formula	space group	system	theory	remark	result
TaGe	Pnma	-	r2SCAN meta-GGA	-	modulus of rigidity 79 GPa; elastic modulus (E) 203 GPa
ScZr2N3	Immm	(010) surface	DFT (PBEsol)	-	work function φ 2.22 eV
tetragonal TlInTe2	I4/mcm	neutral Tl vacancy, Tl-rich	r²SCAN+rVV10	-	formation energy 1.14 eV
YAuTe2	P3m1	-	r²SCAN+rVV10	-	bulk modulus B$_{0}$ 60 GPa
delta-SrSiO$_{3}$	-	C$_{\mathrm{i}}$	r2SCAN meta-GGA	-	partial atomic volume of a single added C atom 13.0 Å³; ΔM$_{tot}$ of the cell on adding one C atom 2 μB
CePt$_{3}$B	P4mm	-	r2SCAN meta-GGA	-	modulus of rigidity 65 GPa; elastic modulus (E) 175 GPa
MnFeCo$_{2}$	P4/mmm	Nb as a dilute alloying solute	r2SCAN meta-GGA	-	enthalpy of solution of Nb -0.47 eV; enthalpy of solution of Nb at saturation -0.01 eV; ΔV$_{rel}$(Nb) 7.8 Å³
MoN2	P-6m2	interstitial B	r2SCAN meta-GGA	-	partial atomic volume of a single added B atom 11.7 Å³; ΔM$_{tot}$ of the cell on adding one B atom 1 μB
Ti$_{36}$O	P-3m1	spin-unpolarized	r2SCAN meta-GGA	-	mass density 4.61 g/cm^3; cohesion energy 4.78 eV/atom; Fermi-level density of states 0.768 per eV per atom
MgPt$_{2}$Al	P4/mmm	(110) slab	r2SCAN meta-GGA	-	surface formation energy 1.53 J/m²
Zr$_{2}$GaSi	Amm2	-	r2SCAN meta-GGA	-	magnetic moment per atom 0.00 Bohr magnetons per atom
Ag$_{8}$InGa$_{7}$Se$_{8}$S$_{8}$	P1	(-111) slab	r2SCAN meta-GGA	-	surface formation energy 0.39 J/m²
Fe3Zn4	P63/m	(0001) surface	r2SCAN meta-GGA	-	F adsorption energy (r2SCAN) -1.043 eV
TbAgSe2	I41md	-	HSE06 hybrid DFT	4f levels left out	theoretical E$_{g}$^dir 2.44 eV; theoretical band gap with SOC 1.42 eV
TlGaTe$_{2}$	I4/mcm	V$_{\mathrm{Tl}}^{×}$	r²SCAN+rVV10	-	M$_{tot}$(with vacancy) − M$_{tot}$(pristine) 0.00 μB
AgIn$_{2}$AsSe$_{2}$	Cc	-	r2SCAN meta-GGA	-	V/N 28.3 Å³ per atom